When C on As's site in wurtzite AlAs [P63mc] is calculated with HSE06, the transition level above valence band (0/-1) is 0.09 eV and the transition level below conduction band (0/-1) is 2.30 eV.

When a substitutional carbon impurity at the boron site complexed with a substitutional oxygen impurity at the nitrogen site in zinc blende BN is calculated with PBE0, the transition level above valence band (+2/+1) is 2.23 eV, the transition level above valence band (+1/0) is 4.55 eV and the transition level above valence band (0/-1) is 6.02 eV.

We ran r²SCAN+rVV10 with HSE06 band edges on Bi on In's site in Ba2BiInS5 [Cmc21] (remark: further charges may be stable) and found that its transition level above valence band (+1/0) is 0.31 eV and its transition level below conduction band (+1/0) is 1.96 eV.

We ran HSE06 on a molybdenum-on-bismuth antisite in Bi₁₀Mo₃O₂₄ [#5] (4c site (0.24, 0.48, 0.81)) (remark: From another starting structure this defect rearranged the whole cell, so a lower form exists, its energies are upper limits, and its levels may be wrong) and found that its transition level above valence band (-1/-2) is 3.37 eV and its transition level below conduction band (-1/-2) is 0.44 eV.